Computed values

rutile GeO2 (P42/mnm) with W on 4.17% of the Ge sites (1.5×10²¹ cm⁻³), periodic array of neutral dopants, at the undoped r2SCAN lattice, site symmetry mmm, no spin-orbit coupling / TASK on r2SCAN geometries (remark: not checked against measurements; another form is close in energy, and other methods may prefer it) / calculated mean energy of the lowest majority-spin impurity band in the gap (above the valence band edge): 1.94 eV / calculated bottom of the lowest majority-spin impurity band in the gap (above the valence band edge): 1.92 eV / calculated top of the lowest majority-spin impurity band in the gap (above the valence band edge): 1.95 eV / filling of the lowest majority-spin impurity band in the gap: 100 % / share on W of the lowest majority-spin impurity band in the gap: 78 % / share on W's neighbors of the lowest majority-spin impurity band in the gap: 7 %